r2SCAN meta-GGA run on TaMn2Fe6 (I41/amd), (105) surface finished: surface energy σ = 2.42 J/m2
r²SCAN+rVV10 run on Mn₃CoSb₅ (P6₃/mmc, no. 194) finished: average volume per atom = 21.1 Å3/atom
HSE06 hybrid DFT run on MoBO₃ (R3̄c, no. 167) finished: ΔEf = -2.10 eV atom⁻¹
r²SCAN+rVV10 run on ZnVTe₂ (C2, no. 5) finished: theoretical smallest direct gap = 0.34 eV
r2SCAN meta-GGA run on GeN (P-1) finished: density = 5.23 g cm⁻³, signed distance to the hull of all other phases (positive above) = 78 meV atom⁻¹, E_coh per atom = 4.40 eV atom⁻¹
r2SCAN meta-GGA run on SrPtSe₂ (P2₁/m, no. 11) finished: average volume per atom = 26.8 Å3/atom
DFT (PBEsol) run on NbVCo (P4₁22, no. 91) finished: ΔEf = -0.19 eV atom⁻¹
r²SCAN+rVV10 run on Sc₂Ti₃Sb₂S₁₂ (C2/m, no. 12), (001) surface finished: surface energy σ = 0.18 J/m2